DFT results

When rhombohedral Al5GaPAs5 (R3, No. 146) is calculated with DFT-HSE06, the calculated width of the largest electronic gap close to EF is 2.263 eV and the calculated energy separation between the highest filled and lowest empty states is 2.263 eV.
When the (100) surface of Ti3CN2 (P4/nmm) (7.5 Å film) is calculated with DFT-r2SCAN, the workfunction is 3.21 eV.
We ran DFT-r2SCAN on substitutional Ge on the C site (site 1 of 3) in rhombohedral Nb6C3N (R3, No. 146) (1 in 12) and found that its a-axis lattice constant is 5.491 Å, its c-axis lattice parameter is 15.22 Å, its average distance from the impurity site to the 6 nearest atoms is 2.449 Å and its lattice volume change on a per-atom basis is 2.962 %.
We ran DFT-r2SCAN on monoclinic W2ZrHfC4 (010) (C2/m, No. 12) (7.9 Å film) and found that its workfunction is 3.64 eV.
We ran PET-OMat-S (machine-learned potential) on triclinic Cr3Mo3W6C7N5 (P1, No. 1) and found that its isotropic shear modulus μ (Hill approximation) is 230.6 GPa, its VRH-averaged elastic modulus E is 567.8 GPa, its highest zone-center phonon frequency of the computed cell is 704.9 1/cm, its mixing energy relative to W2MoCrN4 and W2MoCrC4 in the P-62m structure is -34.88 meV per atom, its VRH Poisson's ratio is 0.231 and its polycrystalline P-wave velocity is 7.445 km s⁻¹.
When a 2D form of HfSbS4 is calculated with DFT-r2SCAN, the a-axis lattice constant is 3.670 Å, the lattice parameter b is 6.508 Å and the thickness between the outermost atoms is 2.925 Å.
When tetragonal InZnLa2 (110) (P4/mmm, No. 123) (8.0 Å film) is calculated with vdW-DF2 (remark: doubtful: it includes the strain energy of another functional's geometry), the γ_surf is 0.65 J/m2.
We ran N12 on a neutral Ti vacancy defect (4-fold site) in trigonal Ti6GeSi2 (P31m, No. 157) (54-atom cell, from the pure elements) (remark: doubtful: it includes the strain energy of another functional's geometry) and found that its formation enthalpy is 3.10 eV.